1. AgMo$_{3}$O$_{6}$(PO$_{4}$)$_{2}$(10-1) slab [P2$_{1}$/m, No. 11], outermost layer O, subsurface MoO$_{3}$: r²SCAN+U local magnetic moment of the topmost Mo atoms 0.41 μ_B
2. Ti$_{2}$AlN(0001) slab [R3m, No. 160], outermost layer Al, subsurface Ti and N and, on the other side, outermost layer Ti, subsurface N: r2SCAN mean surface excess energy per unit area 2.37 J m⁻², average isotropic surface stress (positive = tensile) 1.7 N/m
3. indium tellurate (In$_{2}$TeO$_{6}$) [P321, No. 150]: r2SCAN E$_{f}$ -1.6 eV atom⁻¹
4. In5Bi2Te [Cm], (010) surface, ending in In0.5Bi0.5 (out of In2Bi2) over In3Te: r²SCAN+rVV10 work function 3.9 eV
5. Cu$_{x}$Ag$_{1-x}$AlTe$_{2}$ (x = 0.25) [I-42d, No. 122], random solid solution: HSE06 calculated band gap E$_{g}$ 2.1 eV
6. Ba$_{3}$Ge$_{2}$N$_{2}$(20-1) slab [P2$_{1}$/m, No. 11], outermost layer Ba, subsurface Ba and BaGeN: r²SCAN+rVV10 half the trace of the surface stress tensor (tensile positive) 0.4 N/m
7. Tl$_{3}$SbS$_{3}$ [R3m, No. 160], Br atom occupying a S lattice site (BrS), growth conditions giving the lowest defect formation energy: r²SCAN+rVV10 with HSE06 band edges (remark: further charges may be stable) formation energy ΔE$_{f}$ with the Fermi level at the center of the bandgap 0.69 eV
8. Sc$_{3}$In$_{3}$ZrSe$_{8}$ [R-3m, No. 166], interstitial H atom ($\mathrm{H_{i}}$): r²SCAN+rVV10 with HSE06 band edges (1-/0) thermodynamic transition level above the valence band edge 0.00 eV, (1-/0) thermodynamic transition level below the conduction band edge 0.29 eV
9. AgIn$_{2}$SbTe$_{2}$(001) slab [I-4m2, No. 119], outermost layer half a layer of Ag, subsurface Te: r²SCAN+rVV10 surface energy σ 0.3 J m⁻²
10. UTeSe(100) slab [Pnma, No. 62], outermost layer Te, subsurface Se: r²SCAN+rVV10 work function 5.4 eV
11. Sr3Cu2Fe2O5Se2 [I4/mmm], (001) surface, ending in half a plane of Cu over Se: r2SCAN half the trace of the surface stress tensor (tensile positive) -0.8 N/m
12. PdB$_{2}$O$_{4}$ [I-42d, No. 122], Pd vacancy (VPd), 4a site at x = 0, y = 0, z = 0, growth conditions giving the lowest defect formation energy: r²SCAN with HSE06 band edges (remark: further charges may be stable) formation energy E$_{f}$ of the defect with charge -1 for a Fermi level at the top of the valence band 3.82 eV, formation energy E$_{f}$ of the defect with charge -2 for a Fermi level at the top of the valence band 5.08 eV
13. Eu$_{3}$Ag$_{2}$(100) slab [P4/mbm, No. 127], outermost layer Eu, subsurface Ag: r2SCAN work function 2.6 eV
14. Ca4TiN4 [P-1], (001) surface, ending in Ca over CaN: r2SCAN displacement of surface calcium atoms away from the middle of the slab -0.05 Å
15. ScTi$_{2}$Cu$_{4}$(101) slab [I4/mmm, No. 139], outermost layer Cu, subsurface Ti: r2SCAN work function 3.9 eV
16. NaBS$_{2}$O$_{8}$ [P2/c, No. 13], Ca atom occupying a Na lattice site (CaNa), growth conditions giving the lowest defect formation energy: r²SCAN with HSE06 band edges formation energy ΔE$_{f}$ with the Fermi level at the center of the bandgap 1.69 eV